DFT results

compound & symmetry & case & theory & remark & electron affinity [eV] & measured \\
\hline
Cd$_{2}$MgSe$_{3}$ & I$\bar{4}$m2, #119 & (100)-oriented surface, t$_{film}$ = 4.3 Å & PBEsol & - & 3.77 & - \\
ZnSiN2 & R3m & (11-20) surface, 4.6 Å film & HSE06@PBE & - & 4.29 & - \\
rhombohedral chromium tribromide & - & two-dimensional structure, 1 monolayer & HSEsol & - & 4.53 & - \\
ZnSnO3 & C2/m & (100) surface, 19.0 Å film & HSE06@PBE & - & 5.32 & - \\
M'-yttrium tantalate & P2/c, #13 & (010)-oriented surface, t$_{film}$ = 16.3 Å & PBE & - & 3.47 & - \\
ordered InTe$_{0.75}$S$_{0.25}$ & - & two-dimensional structure & HSE06 & doubtful & 4.02 & - \\
ZnSiPAs & - & (11$\bar{2}$0)-oriented film, ~8 Å thick, indexed on the ordered crystal's axes, outermost As replaced by Bi & HSE06 & - & 4.02 & - \\
InGaSSe & R3m, #160 & two-dimensional structure, N = 3 layers & PBE0 & doubtful & 3.39 & - \\
rhombohedral molybdenum disulfide & - & two-dimensional structure, N = 4 layers & LDA & doubtful & 4.68 & MoS2 (P63/mmc): electron affinity = 4 eV \\
bismuth oxyselenide (Bi$_{2}$O$_{2}$Se) & I4/mmm, #139 & (101)-oriented surface, t$_{film}$ = 7.4 Å & HSE06@PBE & - & 2.75 & - \\
ferroelectric LiTaO3 & R3c & (11-20) surface, 10.3 Å film & vdW-DF-C09 & - & 3.42 & - \\
tetragonal zirconia & - & (100)-oriented surface, t$_{film}$ = 7.2 Å & r2SCAN & - & 2.25 & ZrO2 (phase not stated): electron affinity = 2.5 eV \\
GeSi$_{2}$C$_{2}$Sn & P3m1, #156 & (11$\bar{2}$0)-oriented surface, t$_{film}$ = 3.5 Å & PBE+D3 & - & 3.98 & - \\
AlBN$_{2}$ & Cm, #8 & (010)-oriented surface, t$_{film}$ = 6.7 Å & HSE06@PBE & - & 2.38 & - \\
CdSe & Fm-3m & (110) surface, 8.0 Å film & PBE & - & 4.95 & CdSe (hexagonal, P63mc): electron affinity = 4.95 eV \\
Sn2SSe3 & P21/m & sheet, 1 layer & rev-vdW-DF2 & doubtful & 5.57 & - \\
rutile-type silica & - & (100)-oriented surface, t$_{film}$ = 12.7 Å & LDA & - & 4.16 & SiO2 (amorphous): electron affinity = 0.9 eV (300 K, approximate) \\
InGa$_{2}$As$_{3}$ & Imm2, #44 & (010)-oriented surface, t$_{film}$ = 6.2 Å & PBE & - & 4.73 & - \\
MgPbO$_{2}$ & P4mm, #99 & two-dimensional structure, N = 2 layers & r2SCAN+rVV10 & - & 1.96 & - \\
platinum disulfide (PtS$_{2}$) & P$\bar{3}$m1, #164 & two-dimensional structure, N = 3 layers & r2SCAN & - & 4.95 & - \\
silicon nitride (Si$_{3}$N$_{4}$) & - & (0001)-oriented film, roughly 7 Å in thickness, outermost N sites occupied by Sb & PBEsol & - & 3.75 & - \\
BiSbTe$_{3}$ & R3m, #160 & two-dimensional structure, N = 3 layers & PBE+rVV10L & doubtful & 4.49 & - \\
silicon (Si) & - & (110)-oriented surface, H-passivated thin film, t = 5.8 Å & revTPSS & - & 3.43 & - \\
SiGe & I-4m2 & (100) surface, 5.9 Å film, hydrogen-capped & PBEsol & - & 3.34 & - \\
germanium monosulfide (GeS) & - & two-dimensional structure & LAK & - & 3.10 & - \\
B1 silver chloride & - & (001)-oriented surface, t$_{film}$ = 8.2 Å & r2SCAN & - & 4.06 & AgCl (Fm-3m): electron affinity = 3 eV \\
ordered ZnS$_{0.5}$Se$_{0.5}$ & R3m, #160 & (11$\bar{2}$0)-oriented surface, t$_{film}$ = 5.8 Å & LDA & - & 3.96 & - \\
In2SeS & R3m & sheet, 1 layer & rVV10 & doubtful & 4.75 & - \\
GeSi$_{2}$ & P$\bar{3}$m1, #164 & (11$\bar{2}$0)-oriented surface, H-passivated thin film, t = 3.9 Å & HSE06@PBE & - & 2.66 & - \\
GeBiInTe4 & - & sheet, under +1% of biaxial strain in its plane & PBE & doubtful & 4.52 & - \\
Rb$_{2}$Se$_{3}$ & Cmc2$_{1}$, #36 & (110)-oriented surface, t$_{film}$ = 18.7 Å & PBEsol & - & 3.16 & - \\
In$_{3}$Se$_{2}$S & Cm, #8 & two-dimensional structure, N = 2 layers & HSE06@PBE & - & 4.34 & - \\